Calculated properties

Within optB88-vdW//r²SCAN+rVV10, the reaction MoOF4 → MoF4* + O* at a full inhibitor layer of acetylacetone (enol) (bound by Hacac → C5H7O2* + ½ H2; 2.7 per nm²), less one molecule per cell, on clean W(110) (1.48 nm² supercell) (remark: not checked against measurements; its electronic state is in doubt) is found to have an E$_{TS}$ − E(separated reactants) of -3.78 eV, a surface reaction barrier starting from the adsorbed state of 0.30 eV, a ΔE‡ shift of the TS level by the inhibitor (inhibited − uninhibited, best site on each) of -0.15 eV and a reaction energy from the separated reactants to the adsorbed products of -4.62 eV. the gas-phase dissociation SiHMe2Cl → SiHMe2 + Cl was studied in ωB97M-V//ωB97X-D3(BJ) (remark: not checked against measurements), where its ΔE$_{diss}$(0 K) equals 5.03 eV. The reaction C4H10O3P* + H2 → BuPO3H2 + H* at a full inhibitor layer of butylphosphonic acid (bound by BuPO3H2 + OH* → PC4H10O3* + H2O; 4.7 per nm²) on OH-terminated amorphous Ta$_2$O$_5$ (4.7 OH nm⁻²) (1.27 nm² supercell) was studied in r²SCAN+rVV10 (remark: one patch of a glass that a learned potential made; the reference surface relaxed to a lower form; the slab has a lower form), where its length of the H-Ta bond created by the reaction, measured in the product equals 1.78 angstrom. An interstitial hydrogen atom in hafnon (HfSiO$_4$) (charge 0, spin 1/2, about C2 symmetry, nucleus: Hf with 8 O at 2.11 to 2.29 Å, 2.87 Å from the atom with the most spin, mean of 2 alike) was studied in HSE06 (remark: this charge is never the stable one), where its net unpaired spin inside the atomic Voronoi polyhedron equals -0.002 electrons and its d-projected spin magnetization within the atom's PAW sphere equals -0.002 electrons. Within transition-state theory on r²SCAN+rVV10, HfCl4 adsorbed on a full inhibitor layer of (dimethylamino)trimethylsilane (bound by SiMe3(NMe2) + H* → SiC3H9* + C2H7N; 3.0 per nm²) on hydroxylated m-ZrO$_2$($\bar{1}$11), bridging OH coverage 4.5 nm⁻² (1.33 nm² slab cell, gas phase at 10 Pa) (remark: not checked against measurements; with estimated vibrations) is found to have a lg θ$_{eq}$ for molecular adsorption at 250 °C, with no reactions considered of -10.1. polar Pca2₁ ZrO$_2$ containing Zn on 9.38% of cation sites together with compensating O-site vacancies on 4.69% of O sites (stress-free, one Zr$_{29}$Zn$_3$O$_{61}$ SQS, homogeneous ferroelectric reversal, oxygen shifting across the cation planes via the Pbcm phase) was studied in PBEsol (remark: not checked against measurements), where its ferroelectric switching energy barrier equals 133.6 meV per formula unit, its energy difference between the reversed and initial states at fixed dopant positions equals 45.1 meV per formula unit and its spontaneous polarisation along c, taken as half the switched charge equals 69.1 μC/cm2. the O-site Cl dopant in a-InGaZnO$_4$ (O site originally coordinated by Ga (1.83 Å) and two Zn (1.93, 1.96 Å), E$_F$ at the CBM, referenced to ½Cl$_2$ and ½O$_2$) was studied in HSE06 (relaxed in HSE06) (remark: a learned potential made the glass; not checked against measurements; one site in one model), where its defect formation energy E^f[X^q] for q = +1 equals 1.04 eV. Within LAK on r²SCAN geometries, bulk ZnO (P63mc) in which niobium occupies 6.25% of the zinc positions (impurity density 2.6×10²¹ cm⁻³) (neutral dopants arranged periodically, fixed undoped r2SCAN cell, without spin-orbit interaction) (remark: the same calculation in HSE06 missed its lab check) is found to have a theoretical doping-induced change in the separation of the host-like conduction and valence band edges of 0.007 eV.